Calculations on an O atom (bonded to 1 In and 2 Ga at 1.82 to 2.04 Å) in amorphous phase of In-Ga-Zn-O with 1:2:1 cation stoichiometry (quenched sample no. 8, free of defects) with HSE06 on r2SCAN geometries (remark: such values missed their lab check; a learned potential made the glass; the sign means little, as η is near 1) yield a C_Q (e²qQ/h) of ¹⁷O of 3.80 MHz.
Calculations on an O atom (bonded to 2 In, 1 Ga and 1 Zn; 3.07 Å from the defect) at an O vacancy (charge 0; the missing O was bonded to 1 In, 1 Ga and 1 Zn; nearest metals Zn at 2.1 Å, In at 2.3 Å, Ga at 2.5 Å, Ga at 2.6 Å and Zn at 3.2 Å) in amorphous phase of In-Ga-Zn-O with 3:2:1 cation stoichiometry with LAK on r2SCAN geometries (remark: such values missed their lab check; a learned potential made the glass) yield a C_Q (e²qQ/h) of ¹⁷O of -2.82 MHz.
Calculations on an O atom (bonded to 4 Zn; 3.43 Å from the defect) at an O vacancy with one H 2.9 Å away (charge -1; as H on metal; the missing O was bonded to 1 Ga and 3 Zn; the metals nearest to the vacant site are Zn at 1.7 Å, Ga at 1.7 Å, Zn at 1.7 Å, Zn at 2.6 Å and Zn at 2.9 Å) in amorphous In-Ga-Zn oxide (In:Ga:Zn = 1:3:6) with HSE06 on r2SCAN geometries (remark: such values missed their lab check; a learned potential made the glass; metals trap two of the electrons, and in HSE06 such forms are almost never as stable as charge +1; the sign means little, as η is near 1) yield a C_Q (e²qQ/h) of ¹⁷O of 1.17 MHz.
Calculations on an O atom (bonded to 1 In and 2 Ga; 2.07 Å from the defect) at an O vacancy (charge +2; the missing O was bonded to 4 Ga; nearest metals Ga at 2.1 Å, Ga at 2.3 Å, Ga at 2.4 Å, Ga at 2.7 Å and Ga at 3.1 Å) in amorphous In-Ga-O with In:Ga = 1:5 with r2SCAN (remark: such values missed their lab check; a learned potential made the glass; includes a lasting rearrangement of the glass) yield a C_Q (e²qQ/h) of ¹⁷O of 5.36 MHz and an asymmetry parameter of the nuclear quadrupole interaction of 0.75.
Calculations on an O atom (bonded to 4 Zn at 1.92 to 2.01 Å) in amorphous In-Zn-O with In:Zn = 1:1 (quenched sample no. 5, free of defects) with HSE06 on r2SCAN geometries (remark: such values missed their lab check; a learned potential made the glass) yield a C_Q (e²qQ/h) of ¹⁷O of -2.78 MHz.
Calculations on an O atom (bonded to 3 Ga; 3.88 Å from the defect) at interstitial H (charge +1; as a hydroxyl; nearest metals Zn at 2.3 Å, Ga at 2.3 Å, Zn at 2.8 Å, Ga at 2.9 Å and Ga at 3.0 Å) in amorphous In-Ga-Zn oxide (In:Ga:Zn = 1:3:2) with LAK on r2SCAN geometries (remark: such values missed their lab check; a learned potential made the glass; includes a lasting rearrangement of the glass) yield a C_Q (e²qQ/h) of ¹⁷O of 4.25 MHz.
Calculations on an O atom (bonded to 1 In and 2 Zn; to 1 In and 3 Zn without the defect; 3.16 Å from the defect) at an O vacancy holding one H (charge -1; as H on metal; the missing O was bonded to 3 In and 1 Zn; nearest metals In at 2.0 Å, In at 2.1 Å, Zn at 2.4 Å, Zn at 3.2 Å and Zn at 3.2 Å) in amorphous In-Ga-Zn oxide (In:Ga:Zn = 2:1:3) with HSE06 on r2SCAN geometries (remark: such values missed their lab check; a learned potential made the glass; it may ionize in a larger cell; metals trap two of the electrons, and in HSE06 such forms are almost never as stable as charge +1; includes a lasting rearrangement of the glass) yield a C_Q (e²qQ/h) of ¹⁷O of 2.04 MHz.
With HSE06 on r2SCAN geometries, we obtain for an O atom (bonded to 1 In and 2 Ga; to 2 In and 2 Ga without the defect; 2.20 Å from the defect) at interstitial H (charge -1; as a hydroxyl; nearest metals Ga at 2.3 Å, In at 2.7 Å, In at 2.8 Å, In at 3.1 Å and Ga at 3.2 Å) in amorphous phase of In-Ga-Zn-O with 2:3:1 cation stoichiometry (remark: such values missed their lab check; a learned potential made the glass; it may ionize in a larger cell; metals trap two of the electrons, and in HSE06 such forms are almost never as stable as charge +1; the sign means little, as η is near 1) a C_Q (e²qQ/h) of ¹⁷O of 3.70 MHz.
Calculations on an O atom (bonded to 2 In and 1 Zn; 3.33 Å from the defect) at interstitial H (charge -1; as a hydroxyl; nearest metals Zn at 2.5 Å, Zn at 2.6 Å, Zn at 2.7 Å, Zn at 2.8 Å and Zn at 2.9 Å) in amorphous In-Zn-O with In:Zn = 1:2 with HSE06 on r2SCAN geometries (remark: such values missed their lab check; a learned potential made the glass; it may ionize in a larger cell; metals trap two of the electrons, and in HSE06 such forms are almost never as stable as charge +1; includes a lasting rearrangement of the glass) yield a C_Q (e²qQ/h) of ¹⁷O of 5.39 MHz.
With r2SCAN, we obtain for an O atom (bonded to 1 In and 2 Ga; 3.86 Å from the defect) at interstitial H (charge +1; as a hydroxyl; nearest metals Zn at 2.3 Å, Ga at 2.4 Å, Zn at 2.5 Å, Ga at 2.6 Å and Zn at 3.1 Å) in amorphous phase of In-Ga-Zn-O with 1:1:4 cation stoichiometry (remark: such values missed their lab check; a learned potential made the glass; includes a lasting rearrangement of the glass) a C_Q (e²qQ/h) of ¹⁷O of 4.61 MHz and an asymmetry parameter of the nuclear quadrupole interaction of 0.22.
With HSE06 on r2SCAN geometries, we obtain for an O atom (bonded to 1 In and 2 Ga; 3.92 Å from the defect) at an O vacancy holding one H (charge -1; as H on metal; the missing O was bonded to 1 In and 3 Ga; nearest metals In at 1.5 Å, Ga at 1.7 Å, Ga at 2.1 Å, Ga at 2.7 Å and Ga at 3.0 Å) in amorphous In-Ga oxide (In:Ga = 1:1) (remark: such values missed their lab check; a learned potential made the glass; metals trap two of the electrons, and in HSE06 such forms are almost never as stable as charge +1; includes a lasting rearrangement of the glass; the sign means little, as η is near 1) a C_Q (e²qQ/h) of ¹⁷O of 4.43 MHz.
With LAK on r2SCAN geometries, we obtain for an O atom (bonded to 4 Zn; 3.85 Å from the defect) at interstitial H (charge -1; as a hydroxyl; nearest metals Zn at 2.5 Å, Ga at 2.5 Å, Zn at 2.6 Å, Zn at 2.7 Å and Zn at 3.0 Å) in amorphous Ga-Zn-O with Ga:Zn = 1:2 (remark: such values missed their lab check; a learned potential made the glass; metals trap two of the electrons, and in HSE06 such forms are almost never as stable as charge +1; includes a lasting rearrangement of the glass) a C_Q (e²qQ/h) of ¹⁷O of -1.47 MHz.